[rigid-ion Morse (force field)] CaSc2SiO6 in Cc: isotropic shear modulus μ (Hill approximation) = 53.34 GPa, Young's modulus E in the Hill approximation = 136.5 GPa, ν (Hill average) = 0.280, isotropic aggregate V_P = 7.210 km/s, speed of sound (shear waves, polycrystal) = 3.987 km/s, Debye temperature (elastic) = 568.7 K
[SevenNet-l3i5 (machine-learned potential)] YTiNi in Pnma (remark: doubtful: it relaxed to a cell whose proportions differ from the given one's by over 8%): isotropic shear modulus μ (Hill approximation) = 16.85 GPa, Young's modulus E in the Hill approximation = 47.65 GPa, ν (Hill average) = 0.414, isotropic aggregate V_P = 4.544 km/s, speed of sound (shear waves, polycrystal) = 1.739 km/s, Debye temperature (elastic) = 218.4 K